Computed values

According to SOGGA, Au substituting for Zn in ilmenite-type ZnGeO3 (R-3) (1 in 8) (remark: doubtful) has a theoretical widest gap near the Fermi level of 0.884 eV.
At the r2SCAN+D3(BJ) level, sulfur incorporated on the selenium sublattice (S_Se) in 2H-NbSe2 (P6_3/mmc) (site fraction 1/16) (remark: doubtful: the cells may differ in a second way, such as a distortion that only some of them made, so their differences needn't come from the stated change) shows a density of states within about 0.4 eV of the Fermi level of 0.632 states/eV per atom.
At the DFT-PBEsol level, the (001) surface of VTaO4 (P21/c) (5.0 Å film) shows a surface energy of 1.27 J/m².
According to DFT-r2SCAN, the (010) surface of In2B2As3Sb (Cm) (7.4 Å film) has an ionization potential of 4.75 eV.
According to mBEEF, LaAlO3 (Imma) (remark: doubtful: it includes the strain energy of another functional's geometry) has a formation energy of -3.62 eV per atom. Measurements on LaAlO3 (perovskite, R-3c) find a formation enthalpy of -1801.6 kJ/mol (298 K).
According to DFT-PBEsol, ordered GaP0.4As0.4Sb0.2(1 0 0) surface (C2) (t_film = 17.9 Å) has an ionization potential of 4.80 eV.
At the PET-OMat-S (machine-learned potential) level, the V-Mo-Mn compound V5MoMn4 (P4/mmm) shows a shear modulus (Hill average) of 96.09 GPa, a Young's modulus (Hill average) of 251.2 GPa, an elastic constant C11 of 404.4 GPa, an elastic constant C12 of 117.3 GPa, an elastic constant C13 of 126.0 GPa and an elastic constant C33 of 405.1 GPa.
According to DFT-PBEsol, KTaO3 (Amm2) (remark: doubtful) has a hole mass (harmonic mean over directions) of 1.450 m_e.
At the r2SCAN+rVV10 level, vanadium incorporated on the antimony sublattice (3-fold site) in stibnite Sb2S3 (Pnma) (6.25% V-doped) shows a net spin moment of the cell of 2 μB and a largest spin moment on one atom of 1.862 μB.
According to optB88-vdW, the neutral yttrium vacancy (V_Y) in Y-Ni-Al compound YNiAl4 (P2_1/m) (24-atom cell, μi = μi(pure element)) (remark: doubtful: it includes the strain energy of another functional's geometry) has a formation energy of 2.96 eV.
At the DFT-r2SCAN level, a neutral titanium-on-hafnium antisite defect (Ti_Hf) in ordered Hf0.5Ti0.5Si2 (F222) (36-atom cell, μi = μi(pure element)) shows a formation energy of -0.19 eV.
At the SevenNet-l3i5 (machine-learned potential) level, ordered Sc2Al0.5In0.5Si2 (P4/m) shows a transverse speed of sound in a polycrystal of 3.189 km/s and an elastic Debye temperature of 403.7 K.
At the DFT-r2SCAN level, YSc2Hf3N6 (C2/m) shows a density of states within about 0.4 eV of the Fermi level of 0.232 states/eV per atom.
According to rVV10, selenium incorporated on the germanium sublattice (Se_Ge) in GeS2 (P4_2/nmc) (site fraction 1/8) has a substitution energy of 2.32 eV.
According to DFT-HSE06, a neutral Sb-on-Zr antisite (14-fold site) in Zr6IrSb2 (P31m) (27-atom cell) has a density of states within about 0.4 eV of the Fermi level of 0.526 states/eV per atom.
At the DFT-PBEsol level, gold incorporated on the iridium sublattice (Au_Ir) in Y-Ti-Nb-Ir compound YTiNbIr2 (I-4m2) (site fraction 1/10) shows a density of states within about 0.4 eV of the Fermi level of 0.698 states/eV per atom.
According to HSEsol, the (0 0 1) face of NbNiGe (niobium nickel germanide) (I4/mmm) (t_film = 6.4 Å) has a density of states within about 0.2 eV of the Fermi level of 0.256 states/eV per atom.
According to TASK, chalcopyrite LiAlTe2(1 1 0) surface (t_film = 15.7 Å) has an electron affinity of 2.80 eV.
According to DFT-HSE06, the (1 0 0) face of V2MoO6 (vanadium molybdenum oxide) (P4_2/mnm) (t_film = 7.0 Å) (remark: doubtful) has a net magnetic moment of 0.30 μB per atom.
According to MS-B86bl, tantalum incorporated on the calcium sublattice (Ta_Ca) in Ba2CaRuO6 (barium calcium ruthenium oxide) (Fm-3m) (site fraction 1/4) (remark: not the ground state; doubtful: the run may have ended in a false, metastable or unconverged electronic or spin state) has a density of states within about 0.4 eV of the Fermi level of 0.282 states/eV per atom, a spin polarisation near the Fermi level of 8.11 %, a net spin moment of the cell of 8.722 μB and a largest spin moment on one atom of 1.792 μB.
According to rVV10, the neutral molybdenum vacancy (V_Mo) (site 1 of 2) in WTiMo2S8 (tungsten titanium molybdenum sulfide) (Pmm2) (24 atoms per supercell) has a density of states within about 0.4 eV of the Fermi level of 0.642 states/eV per atom.
According to SCAN+rVV10, Si7C5Ge2 (Imm2) has a density of states within about 0.4 eV of the Fermi level of 0.105 states/eV per atom.
According to DFT-HSE06, MgAg2SiTe4 (I-42m) has a formation energy of -0.38 eV per atom.
According to sX-LDA, ordered MgAl1.5In0.5Te4 (Pm) has a mean electron effective mass of 0.19 electron masses.